PBEsol gives monoclinic MnFe₃PtNi₃ (Cm) (remark: not the ground state) a volume of 11 Å³ per atom.